otherwise clean InN(11-20), reaction H2(g) + Cl* → H* + HCl(g) (exchange with a surface group; the molecule's H atom bonds to the surface group's Cl atom, and the rest of the molecule stays on the surface) at a surface In atom, a neighbouring N bears H, 1.40 nm² cell by r2SCAN+rVV10 (remark: the saddle covers only part of the step) -> QTAIM (Bader) charge of the reacting In atom at the transition state 1.53 e, QTAIM (Bader) charge of the reacting Cl atom at the transition state -0.67 e